DFT results

According to PBEsol, amorphous Ru36W54C10 (melt-quenched) (remark: a learned potential made the glass) has a volumetric mass density of 16.1 g/cm3. According to rev-vdW-DF2, solid Y(C13H28N3)(C5H5)2 (C13H28N3 has SMILES CC(C)N=C([N-]C(C)C)N(C(C)C)C(C)C) (molecular crystal, space group P21/c, 4 formula units per primitive cell) has a ρ_calc of 1.313 g/cm3 and a unique-axis lattice constant of 29.647 Å. At the PBEsol level, randomly placed Nb atoms on Al sites in NiAl (nickel monoaluminide) in Pm-3m (2.8 per 100 lattice sites, i.e. 6% of the Al sublattice, ferromagnetic initialization) shows a crystal density of 6.24 g/cm3 and a volume dilatation referred to a perfect lattice of as many sites (uncertain by no less than 0.5 percentage points) of 1.9 %. At the rev-vdW-DF2 level, solid In(C4H10NO)(tBu)2 (C4H10NO has SMILES CNCCC[O-]) (molecular crystal, space group Pbcn, 8 formula units per primitive cell, hypothetical packing copied from the Ga analogue) shows a ρ_calc of 1.382 g/cm3, a shortest cell axis length of 9.859 Å, a second largest of the lattice parameters a, b and c of 15.986 Å and a maximum cell length of 19.351 Å. At the rev-vdW-DF2 level, solid BiF5 (chain structure, space group I4/m, 1 formula unit per primitive cell) (remark: the crystal's bond lengths may be wrong, to judge by measurements) shows a ρ_calc of 5.462 g/cm3, a lattice constant a of 6.533 Å, a lattice constant c of 4.331 Å and a lowest optical phonon frequency ω_opt(Γ) of 102 cm^-1. According to rev-vdW-DF2, solid Mo(C6H8N)3 (C6H8N has SMILES Cc1ccc(C)[n-]1) (molecular crystal, sp. gr. P21/c, Z(primitive) = 8) has a ρ_calc of 1.499 g/cm3 and a unique-axis lattice constant of 12.882 Å. At the r2SCAN+rVV10 level, polar orthorhombic (Pca21) Hf0.5Zr0.5O2 with Sc on 12.5% of the cation sites and W on 6.25% of the cation sites (stress-free, one quasi-random Hf13Zr13Sc4W2O64 cell) shows a crystal density of 7.918 g/cm3 and an effective polar phonon frequency of 304 cm^-1. At the rev-vdW-DF2 level, solid Cr(C10H9)2 (C10H9 has SMILES Cc1cc2cccc[c-]2c1) (molecular crystal, sp. gr. P21/c, Z(primitive) = 2) shows a ρ_calc of 1.346 g/cm3, a unique-axis lattice constant of 7.695 Å and a lowest optical phonon frequency ω_opt(Γ) of 35 cm^-1. According to rev-vdW-DF2, solid Ga(C5H15N2Si)3 (C5H15N2Si has SMILES CN(C)[N-][Si](C)(C)C) (molecular crystal, space group P-1, Z = 4 in the primitive cell, hypothetical structure based on the In analogue) has a ρ_calc of 1.194 g/cm3. According to r2SCAN+rVV10, tetragonal (P42/nmc) Hf0.5Zr0.5O2 with Se on 1.56% of the anion sites (zero stress, one Hf16Zr16O63Se special quasirandom structure (SQS)) (remark: the tetragonal cell is distorted, and is tetragonal only on average) has a crystal density of 8.199 g/cm3 and an effective polar phonon frequency of 170 cm^-1. According to PBEsol, Mo36Si54C10 in amorphous form (liquid-quenched) (remark: some light atoms bonded to each other; a learned potential made the glass) has a volumetric mass density of 6.11 g/cm3. At the PBEsol level, randomly placed La vacancies in Al2La in Fd-3m (5.9 per 100 lattice sites, or 18% of the La sites) shows a crystal density of 4.37 g/cm3 and a volume dilatation referred to a perfect lattice of as many sites (uncertain by no less than 0.5 percentage points) of -2.3 %. According to r2SCAN+rVV10, Sr/Ge co-substituted wurtzite AlN with cation-site fractions of 25% Sr and 25% Ge (zero stress, one Al24Sr12Ge12N48 special quasirandom structure (SQS)) has a crystal density of 4.415 g/cm3, an effective frequency of polar phonons polarised perpendicular to c of 487 cm^-1 and an effective polar phonon frequency along the c axis of 432 cm^-1. According to PBEsol, amorphous Ir50Ti50 (melt-quenched) (remark: a learned potential made the glass) has a volumetric mass density of 13.0 g/cm3. According to PBEsol, amorphous Ir35Ti65 (melt-quenched) (remark: a learned potential made the glass) has a volumetric mass density of 10.4 g/cm3. According to PBEsol, randomly placed W atoms on Rh sites in Rh (elemental rhodium) in Fm-3m (concentration of 2.9 per 100 host sites) has a crystal density of 12.9 g/cm3 and a volume dilatation referred to a perfect lattice of as many sites (uncertain by no less than 0.5 percentage points) of 0.4 %. At the PBEsol level, randomly placed Mg atoms on Al sites in RhAl (rhodium aluminide) in Pm-3m (defect-to-lattice-site ratio 6.1:100, corresponding to 12% of the aluminum positions) shows a crystal density of 8.11 g/cm3 and a volume dilatation referred to a perfect lattice of as many sites (uncertain by no less than 0.5 percentage points) of 1.1 %. At the PBEsol level, randomly placed Cl atoms on Co sites in CoSi2 (cobalt disilicide) in Fm-3m (defect-to-lattice-site ratio 12.1:100, corresponding to 36% of the cobalt positions) (remark: the lattice partly rebuilt itself on relaxing; a cell changed shape, which a film might not allow; not fully relaxed) shows a crystal density of 3.94 g/cm3 and a volume dilatation referred to a perfect lattice of as many sites (uncertain by no less than 0.5 percentage points) of 19.8 %. At the r2SCAN+rVV10 level, Sr-doped polar orthorhombic (Pca2_1) Hf0.5Zr0.5O2 with Sr on 3.12% of cation sites, compensating vacancies on 1.56% and uncompensated vacancies on 1.56% of the O sites (zero stress, one Zr16Hf15SrO62 special quasirandom structure (SQS)) shows a crystal density of 8.030 g/cm3 and an effective polar phonon frequency of 296 cm^-1. According to r2SCAN+rVV10, Pr-doped monoclinic Hf0.5Zr0.5O2 (P21/c) with Pr on 18.8% of cation sites and charge-compensating vacancies on 4.69% of O sites (zero stress, one Hf13Zr13Pr6O61 special quasirandom structure (SQS)) has a crystal density of 7.576 g/cm3 and an effective polar phonon frequency of 314 cm^-1. According to rev-vdW-DF2, solid C16H36N2O2Sb2 (SMILES CC(C)(C)[O][Sb]12=[Sb]([O]C(C)(C)C)([N]1C(C)(C)C)[N]2C(C)(C)C) (molecular crystal, sp. gr. P21/c, Z(primitive) = 2) has a ρ_calc of 1.639 g/cm3, a unique-axis lattice constant of 8.701 Å and a lowest optical phonon frequency ω_opt(Γ) of 16 cm^-1. At the PBEsol level, Ta72Si18N10 in amorphous form (liquid-quenched) (remark: a learned potential made the glass) shows a volumetric mass density of 14.3 g/cm3. At the rev-vdW-DF2 level, solid C6H18Cl2NSbSi2 (SMILES C[Si](C)(C)[N]([Sb]([Cl])[Cl])[Si](C)(C)C) (molecular crystal, sp. gr. P-1, Z(primitive) = 4) shows a ρ_calc of 1.683 g/cm3. At the PBEsol level, Ti60B15N25 in amorphous form (liquid-quenched) (remark: some light atoms bonded to each other; a learned potential made the glass) shows a volumetric mass density of 4.78 g/cm3. According to PBEsol, Ta30Si45C25 in amorphous form (liquid-quenched) (remark: some light atoms bonded to each other; not fully relaxed; a learned potential made the glass) has a volumetric mass density of 8.49 g/cm3. According to rev-vdW-DF2, solid Ta(C5Me5)2H3 (molecular crystal, sp. gr. P21/c, Z(primitive) = 8) has a ρ_calc of 1.660 g/cm3 and a unique-axis lattice constant of 18.868 Å. According to PBEsol, randomly placed interstitial B atoms in Al3Sc (scandium trialuminide) in Pm-3m (concentration of 2.9 per 100 host sites) has a crystal density of 3.06 g/cm3 and a volume dilatation referred to a perfect lattice of as many sites (uncertain by no less than 0.5 percentage points) of 1.9 %. At the PBEsol level, Ta72N18O10 in amorphous form (liquid-quenched) (remark: a learned potential made the glass) shows a volumetric mass density of 15.2 g/cm3. At the rev-vdW-DF2 level, solid V2(C8H6)(C5H5)2 (C8H6 has SMILES C1=CC2=CC=CC2=C1) (molecular crystal, sp. gr. P21/c, Z(primitive) = 4) (remark: the crystal's bond lengths may be wrong, to judge by measurements) shows a ρ_calc of 1.672 g/cm3 and a unique-axis lattice constant of 7.694 Å. According to PBEsol, randomly placed S atoms on N sites in TiN (titanium(III) nitride) in Fm-3m (defect-to-lattice-site ratio 2.9:100, corresponding to 6% of the nitrogen positions) has a crystal density of 5.42 g/cm3 and a volume dilatation referred to a perfect lattice of as many sites (uncertain by no less than 0.5 percentage points) of 3.3 %. According to PBEsol, Ru72W18C10 in amorphous form (liquid-quenched) (remark: one sample is partly crystalline; a learned potential made the glass) has a volumetric mass density of 13.4 g/cm3. At the PBEsol level, randomly placed Pd atoms on Cu sites in CuAl2 (copper dialuminide) in I4/mcm (defect-to-lattice-site ratio 11.9:100, corresponding to 36% of the copper positions) shows a crystal density of 4.91 g/cm3 and a volume dilatation referred to a perfect lattice of as many sites (uncertain by no less than 0.5 percentage points) of 3.4 %.